TaNbSi<sub>3</sub>C<sub>5</sub> (space group P3m1, No. 156), -2% uniaxial strain along [1-100]
functional: DFT (r2SCAN)
average volume per atom: 11.8 Å3/atom